First-principles data

Pb5S3Se2 (space group #71); DFT-r2SCAN; lattice constant a 4.279 Å; lattice constant b 6.065 Å; lattice constant c 21.41 Å; density 7.710 g/cm³; mean distance to the nearest neighbour 2.999 Å; shortest distance between two atoms 2.983 Å
Li2TaNbO6 (space group #148), tin substituting for niobium, substituted fraction x = 1/4; DFT-PBE; lattice constant a 5.218 Å; lattice constant c 13.94 Å; mean distance from the doped site to its 6 nearest neighbours 2.073 Å; change in volume per atom 0.895 %
trigonal Te, substitutional iodine impurity, substituted fraction x = 1/27; PBE+D3(BJ); lattice constant a 4.306 Å; lattice constant c 6.100 Å; mean distance from the doped site to its 2 nearest neighbours 3.095 Å; change in volume per atom -0.373 %
bcc Ba; DFT-PBEsol; lattice constant a 4.892 Å; density 3.895 g/cm³; mean distance to the nearest neighbour 4.237 Å; mean distance from Ba to its 8 nearest neighbours 4.237 Å [measured: a = 5.02 Å (bcc), density 3.65 g/cm³ (293 K)]
Hf2Ta3NbC6 (space group #6), fluorine substituting for carbon (site 2 of 6), substituted fraction x = 1/12; DFT-r2SCAN; lattice constant a 5.579 Å; lattice constant b 3.216 Å; lattice constant c 7.826 Å; mean distance from the doped site to its 6 nearest neighbours 2.441 Å; change in volume per atom 1.335 %
Ga3PAs2 (space group #119); DFT-PBEsol; lattice constant a 3.953 Å; lattice constant c 16.72 Å; density 4.957 g/cm³; mean distance to the nearest neighbour 2.409 Å; shortest distance between two atoms 2.380 Å
PbSi5C6 (space group #156), nitrogen substituting for carbon (site 6 of 6), 16.7% N-doped; DFT-PBEsol; lattice constant a 3.077 Å; lattice constant c 17.97 Å; mean distance from the doped site to its 3 nearest neighbours 1.841 Å; change in volume per atom 7.194 %
Fe3CoF8 (space group Cmmm); DFT-PBEsol; lattice constant a 6.579 Å; lattice constant b 6.635 Å; lattice constant c 6.439 Å
Zr3Si3N8 (space group #146), sulfur substituting for nitrogen (next to 3 Zr), 6.25% S-doped; DFT-PBEsol; lattice constant a 9.378 Å; lattice constant c 6.687 Å; mean distance from the doped site to its 3 nearest neighbours 2.462 Å; change in volume per atom 4.001 %
BiSbTe2 (space group #156); PBE+D3(BJ); lattice constant a 4.296 Å; lattice constant c 24.68 Å
ZrTaC2 (space group #166); DFT-r2SCAN; lattice constant a 3.230 Å; lattice constant c 15.91 Å
LaYO3 (space group #156); DFT-PBEsol; lattice constant a 3.779 Å; lattice constant c 5.912 Å; density 6.263 g/cm³; mean distance to the nearest neighbour 2.308 Å; shortest distance between two atoms 2.204 Å
MoWSe4 (space group #164), antimony substituting for molybdenum, 16.7% Sb-doped; PBE+D3(BJ); lattice constant a 3.320 Å; lattice constant c 25.43 Å; mean distance from the doped site to its 6 nearest neighbours 2.720 Å; change in volume per atom 2.302 %
InGa3Sb4 (space group #160), tellurium substituting for antimony (site 2 of 4), substituted fraction x = 1/16; DFT-PBE; lattice constant a 4.502 Å; lattice constant c 43.77 Å; mean distance from the doped site to its 4 nearest neighbours 2.830 Å; change in volume per atom 1.198 %
CoV2Se4 (space group #12); DFT-PBEsol; lattice constant a 12.46 Å; lattice constant b 3.327 Å; lattice constant c 6.018 Å; density 7.072 g/cm³; mean distance to the nearest neighbour 2.393 Å; β of the conventional cell 116.2 °
BaSrTiO4 (space group I4mm); DFT-PBEsol; lattice constant a 3.939 Å; lattice constant c 12.95 Å